- aqueous Si(NH₂)₃-N(CH₃)SiH₃ + OH⁻ reaction (Si–N cleavage, SiCN cluster model), 3 extra explicit H2O, [etchant] = 1 M, associative pathway: ωB97M-V/SMD//B3LYP-D4 (remark: this method missed its lab check) ΔGRC relative to isolated reactants (T = 25 °C) 29.4 kJ mol⁻¹, G_rel of the 1st TS (forming Si–O bond, 25 °C, zero at separated reactants) 64.4 kJ mol⁻¹, ΔG of the first intermediate (adduct) vs. separated reactants at 25 °C 43.3 kJ mol⁻¹, Gibbs energy ΔG of transition state 2 (transfer of hydrogen) relative to the infinitely separated reactants at 25 °C 48.5 kJ mol⁻¹, ΔG(separated reactants → adduct Int2) at 25 °C 11.2 kJ mol⁻¹, G(INT3, adduct) − G(separated reactants) at 25 °C 59.6 kJ mol⁻¹
- (101) surface of α-cristobalite SiO₂ with Si-CH₃ groups at a coverage of 4.9 nm⁻², surface Si atom (bonded to 3 O, and to O of the adsorbate; 2.1 Å below the adsorbate-free surface's top heavy atom) beside reacted acetylacetone (enol) (turned into C6H11O2 (with CH3 from the slab, on Si)), surface coverage 0.61 nm⁻²: PBEsol ΔSCF on r2SCAN+rVV10 geometries (remark: its lab check passed, but had no case like this; other products may be lower) Si 2p3/2 core-electron binding energy (CEBE) from the adsorbate-free substrate's vacuum level on a scale anchored to one measured line 107.33 eV, Si 2p3/2 core-level shift with respect to the substrate line 0.11 eV
- CH3N adsorbed on Hf/N-terminated HfN(100): optB88-vdW//rev-vdW-DF2 (remark: the same calculation in rev-vdW-DF2 missed its lab check; the program warned about an electronic state) ΔEf (vs. CH₄(g), NH₃(g), H₂(g)) 0.45 eV
- monoclinic ordered Hf₀.₅Zr₀.₅O₂ [#7], complex formed by the O self-interstitial and the O self-interstitial, ordered alloy, ground-state structure in each charge state: hybrid DFT (HSE06) (remark: not checked against measurements) E_f(strained) − E_f(unstrained) for q = +2 at EF = E_VBM, hydrostatic ΔV/V0 = -1.5% 361 meV, E_f(strained) − E_f(unstrained) for q = +2 at EF = E_VBM, hydrostatic ΔV/V0 = +1.5% -358 meV, formation energy at -2% (001) biaxial strain relative to the unstrained crystal, charge state +2, Fermi level at the valence band maximum 570 meV, formation energy at +2% (001) biaxial strain relative to the unstrained crystal, charge state +2, Fermi level at the valence band maximum -549 meV, ΔEf (q = +2, EF = E_VBM) at -1% strain under uniaxial stress along [100] 136 meV, ΔEf (q = +2, EF = E_VBM) at +1% strain under uniaxial stress along [100] -128 meV
- FSG dielectric (SiOF) with [F] = 7 at.% (Si₃₆F₈O₆₈), one HF molecule, single-cell bottleneck, center-to-nearest-atom distance 2.65 Å in the pristine glass, closest approach 2.19 Å between H and O: rev-vdW-DF2 on r2SCAN+rVV10 geometries (remark: not checked against measurements; the glass is a bond-switching model; the gas only turns or shifts at the saddle) energy barrier for permeation from the gas phase to the highest saddle point on the most favourable path through the glass -0.10 eV, energy barrier for diffusion along the easiest path through the glass (highest point minus lowest-energy site) 0.27 eV
- clean Pt(111) surface, one impact of a neutral 6.8 eV Xe atom, incident at 30° from the normal, on a line that passes 0.53 Å from Pt at the top and 0.58 Å from Pt 2.3 Å below the top, slab at 0 K: r2SCAN molecular dynamics (remark: not checked against measurements; one trajectory, not a mean) number of target bonds broken and not re-formed 0.00
- cubic YAl₂ [#227], Al self-interstitial, most stable open-site configuration found, dumbbells excluded: RPBE + dilute-defect thermodynamics with r2SCAN vibrations (remark: not checked against measurements) log10 ceq (per lattice site) at 400 °C, stoichiometric composition -24.5, log10 of the equilibrium defect site fraction (per lattice site) at 400 °C, 0.2 at.% Al excess -21.8, log10 of the equilibrium defect site fraction (per lattice site) at 400 °C, 0.2 at.% Y excess -27.3
- Al(CH₃)₃* + RhCl(CO)₂* → Al(CH₃)₃Cl* + Rh(CO)₂* on RhAl(110) (Al/Rh termination): rev-vdW-DF2 (remark: this method missed its lab check) activation energy relative to the separately adsorbed reactants 0.29 eV
- indium gallium oxide (amorphous, 1 In per 1 Ga), Ga atom (with a share of the trapped electrons; neighbours O at 1.90, 1.90, 2.02 and 2.18 Å; nearest metal In at 2.65 Å; 1.71 Å from the defect) at an O vacancy holding one H (charge -1; as H on metal; the missing O was bonded to 1 In and 2 Ga; nearest metals In at 1.5 Å, Ga at 1.7 Å, Ga at 2.7 Å, Ga at 3.5 Å and In at 3.7 Å): DFT (r2SCAN) (remark: a learned potential made the glass; metals trap two of the electrons, and in HSE06 such forms are almost never as stable as charge +1) change in s-orbital occupation in the atomic sphere relative to the same atom in the defect-free structure 0.05
- indium zinc oxide (amorphous, 2 In per 1 Zn), O atom (bonded to 2 In and 2 Zn; 3.74 Å from the defect) at an O vacancy holding one H (charge +1; as H on metal; the missing O was bonded to 3 In and 1 Zn; nearest metals Zn at 2.2 Å, In at 2.2 Å, In at 2.3 Å, In at 2.3 Å and Zn at 3.4 Å): HSE06 on r2SCAN geometries (remark: such values missed their lab check; a learned potential made the glass) nuclear quadrupole coupling constant C_Q of ¹⁷O 2.41 MHz
- TMA/RuAl(110) (clean surface), coverage 1.00 × 10¹⁴ cm⁻², molecular state: rev-vdW-DF2 (remark: the same calculation in r2SCAN+rVV10 missed its lab check) adsorption energy relative to ½ Al2Me6 -1.41 eV
- monoclinic IGZO (InGaZnO₄) [#10], complex formed by a missing O atom and a missing Zn atom, Ga and Zn ordered in rows, charge +1, spin 1/2, on the O site with 2 Ga and 2 Zn at a mean 1.99 Å, about C1 symmetry, nucleus: O with 3 In at 2.21 to 2.22 Å, with the most spin: hybrid DFT (HSE06) ¹⁷O principal hyperfine coupling constant (smallest in magnitude) 71.9 MHz, oxygen-17 hyperfine interaction tensor eigenvalue with the middle absolute value 72.3 MHz, ¹⁷O principal hyperfine coupling constant (largest in magnitude) -292 MHz, core-polarization contribution to the ¹⁷O isotropic hyperfine coupling constant 105 MHz
- the aqueous cleavage of the Ge-O bond of Ge(OH)2F-OGe(OH)3 (a cluster model of GeO2) by HCl, 3 further explicit waters, etchant at 1 mol/L, its parts already together, associative path: PBE0-D3(BJ)/SMD//B3LYP-D4 (remark: this method missed its lab check; the change with temperature is unreliable) common logarithm of the transition-state theory (TST) rate per bond per second with 1 molar pre-associated etchant at 80 °C 7.0
- gas-phase metathesis of In(CH₃)₃ with SiH₃N(CH₃)₂ to form In(N(CH₃)₂)(CH₃)₂ and SiH₃CH₃: transition-state theory with Eckart tunneling on r2SCAN-D4//ωB97X-D3(BJ) (remark: not checked against measurements) log₁₀ of the rate coefficient in cm³ molecule⁻¹ s⁻¹ at 100 °C in the high-pressure limit -24.9, log₁₀ of the rate coefficient in cm³ molecule⁻¹ s⁻¹ at 200 °C in the high-pressure limit -23.1, log₁₀ of the rate coefficient in cm³ molecule⁻¹ s⁻¹ at 300 °C in the high-pressure limit -21.9, log₁₀ of the rate coefficient in cm³ molecule⁻¹ s⁻¹ at 400 °C in the high-pressure limit -21.1
- rhombohedral nickel(II) telluride (NiTe) [#166], cell and coordinates from the r²SCAN meta-GGA: PBEsol + Boltzmann transport with a constant mean free path (remark: the same calculation in r2SCAN missed its lab check; without dispersion, so weakly bound layers or chains may lie too far apart) effective carrier density derived from the magnitude of the averaged Hall coefficient at 295 K 3.73 ×10²² cm⁻³, Hall mobility μH at 295 K per nanometer of mean free path 1.46 cm²/Vs
- reaction Cu(P(CH3)3)(acac)* + O* → Cu(CH3C(O)CHC(CH2)O)(P(CH3)3)* + OH* on Cu(111), acac: acetylacetonate: optB88-vdW//rev-vdW-DF2 (remark: this method puts whole depositions too far uphill) energy of reaction with all species adsorbed separately -0.15 eV
- a free-standing (111) film of 6 cation layers cut from polar orthorhombic (Pca21) ZrO2, polar axis c, bare: r2SCAN on r2SCAN+rVV10 geometries (remark: not checked against measurements) energy of the parent bulk crystal relative to the bulk monoclinic (P21/c) phase 50.0 meV per cation, E_vac(P+ face) − E_vac(P− face) -1.84 eV
- the gas-phase dissociation SiMeI2 → SiMeI + I: PBE0-D3(BJ)//ωB97X-D3(BJ) (remark: not checked against measurements) bond strength (BDE, 0 K) 2.17 eV
- first intermediate in the aqueous cleavage of the Si-N bond of Si(OSiH3)3-NHSiH3 (a cluster model of silicon oxynitride) by water, 3 further explicit waters, in pure water, associative path; at this point: adduct: ωB97M-V/SMD//B3LYP-D4 Si-N Wiberg bond order (bond to the leaving group) 0.75, central Si atomic charge (IAO) 1.82 e, leaving N atom charge (IAO) -1.16 e
- Si substituting for Al at the coincidence interface of Al-terminated θ-CuAl2(001) with O-terminated α-quartz SiO2(0001), one impurity atom per 1.08 nm², near-coincidence match of 3:5 surface cells, in-plane rotation 15°, misfit accommodated by straining SiO₂ 3.5% and -0.4%: DFT (PBEsol) (remark: not checked against measurements; an idealized interface, with no sites tried inside the SiO2; the partner has distorted) segregation energy at the most stable site, relative to a substitutional site in bulk CuAl₂ (negative = favorable segregation) -0.21 eV
- V_O defect in the interface region of a-SiO₂ on a-InGaZnO₄, 1.6 Å into the amorphous SiO2 from interface 1, total charge +2, reaction: H in the O vacancy + H on a nearby anion → the vacancy + H2: r2SCAN + transition-state theory with a kT/h prefactor (remark: one path at one site in one model; an end point may not be fully relaxed; may include a change elsewhere in the stack; more than one step, with one saddle converged; not checked against measurements) log10(k_rev/s⁻¹) with zero-point energy correction at 125 °C 10.2, log10(k_rev/s⁻¹) with zero-point energy correction at 400 °C 11.5
- adsorption system of Si₂Cl₆ on hydroxylated TiO₂(001) (anatase), 4.7 terminal OH nm^-2, coverage 0.78 × 10¹⁴ cm⁻², molecular state: RPBE-D3//r2SCAN+rVV10 (remark: not checked against measurements; the real surface's reconstruction is left out) ΔE_ads (negative means binding) -0.40 eV
- (10-10) face of GaN with no preadsorbed species, etch step *NH2 + *NH → *N + NH3(g) (NH3 forming from NH2 and a neighbouring NH; once the site has reacted with 3 HF), 0.99 nm² surface cell: r2SCAN+rVV10 (remark: not checked against measurements; may include halogens' moves to other cations; other bonds change too; the initial surface may have a lower form) reaction energy (to the separated products, at the best site found) 2.62 eV
- model of the native oxide film on cobalt, wurtzite CoO(0001) with bridging OH at a surface density of 5.7 nm⁻², (cyclopentadienyl)trimethoxohafnium adsorbed, 1.40 nm² supercell, gas pressure 10 Pa: transition-state theory on optB88-vdW//r2SCAN+rVV10 (remark: not checked against measurements; includes a rearrangement of the surface; this method nearly closes the oxide's gap) log10 θeq of the intact molecule at 250 °C, neglecting reactions -0.1
- COH(a) → OH(a) + C(a) on the ruthenium (10-11) surface: harmonic transition-state theory on r2SCAN+rVV10//rev-vdW-DF2 (remark: the same calculation in rev-vdW-DF2 missed its lab check on barriers) log10 of the forward rate constant in s⁻¹ at 200 °C 2.0, log10 of the forward rate constant in s⁻¹ at 300 °C 3.8, log10 of the forward rate constant in s⁻¹ at 400 °C 5.2, lg(k_rev/s⁻¹) at 300 °C, site-normalised, unit coverages -4.5
- the aqueous cleavage of the Si-Si bond of SiH2(OH)-SiH2SiH3 (a cluster model of silicon) by HF2⁻, 3 further explicit waters, etchant at 1 mol/L, associative path: ωB97M-V/C-PCM//B3LYP-D4 (remark: this method missed its lab check) maximum Gibbs energy rise from the reactants or any minimum to a later transition state at 25 °C 53.4 kJ mol⁻¹, log10 of the pseudo-first-order Eyring rate constant per bond in s⁻¹ at 25 °C and 1 mol/L etchant 3.4
- gaseous ZnEt(vinyl), name: ethyl(vinyl)zinc: ωB97M-V//ωB97X-D3(BJ) (remark: not checked against measurements) ionisation energy (vertical) 9.11 eV, adiabatic ionization energy 8.53 eV
- amorphous In-Ga-Zn-O (In:Ga:Zn = 3:2:1), O atom (bonded to 2 Ga and 2 Zn at 1.84 to 2.09 Å), pristine structure from quench run 1: LAK on r2SCAN geometries (remark: such values missed their lab check; a learned potential made the glass) nuclear quadrupole coupling constant C_Q of ¹⁷O -2.33 MHz
- a regular Si-Si bond near the interface of SiO2 on Si(001) under 1.5% biaxial compression, 1.6 Å into the Si from interface 1, at a site bonded to 1 O + 3 Si: TASK (remark: one site in one model; shallow levels aren't counted) equilibrium charge state for any Fermi level position in the Si gap 0.00 e
- first transition state in the aqueous cleavage of the Si-C bond of Si(OH)3-CH3 (a cluster model of a low-k organosilicate) by F⁻, 3 further explicit waters, etchant at 1 mol/L, associative path; at this point: Si-F forms: ωB97M-V/SMD//B3LYP-D4 Si-C Wiberg bond order (bond to the leaving group) 0.78, central Si atomic charge (IAO) 1.82 e, leaving C atom charge (IAO) -0.93 e, Wiberg bond index (WBI) for the incipient Si–F bond 0.22
- H-passivated Si₀.₅Ge₀.₅(100)-2×1 surface with one H atom per dimer atom, cell's unreacted Si-H bonds (3, held in place) around the step Si-H* + SiMe3(NMe2) → Si-SiMe3* + HNMe2, cell area 1.2 nm²: PBEsol Born charges (remark: not checked against measurements; one random arrangement of the alloy; the product may have lower forms; rough, from few k-points) integrated molar absorption coefficient summed over their IR stretching bands (after the step, field normal to the surface) 30 km/mol
- fluorinated wurtzite ZnO(10-10), with 11.9 F per nm², reaction Zn* + 2 F* + CH3SH(g) → Zn vacancy + ZnF(SCH3)(g) + HF(g) at a top Zn atom (originally bonded to 4 F and 1 O), 1.34 nm² cell: RPBE//r2SCAN+rVV10 (remark: r2SCAN+rVV10 missed its lab check on which materials etch; the surface is metastable, as it has a lower form) total reaction energy per atom removed 1.14 eV